Simulation summary

Compound  Space group  System  Method  Remark  Result
NbCaNO$_{2}$  P4mm  -  DFT-PBEsol  -  atomic volume 13.4 Å^3/atom
ZnBeHgTe$_{3}$  P3m1  -  PET-MAD-S 1.6 (machine-learned potential)  -  atomic volume 28.8 Å^3/atom
Sc6O  P-31m  -  AM05  -  heat of formation -0.88 eV atom⁻¹
MoBiN$_{3}$  Cmcm  ε$_{biax}$ = -3% in the (001) plane  WC  without LO-TO splitting  top zone-centre optical mode 872 cm^-1